DFT results

When MnFe2PtNi4 in Amm2 is calculated with WC (remark: doubtful: it includes the strain energy of another functional's geometry), the mixing enthalpy with respect to Cmmm Mn₃PtNi₄ and Cmmm Fe₃PtNi₄ is 15.95 meV/atom.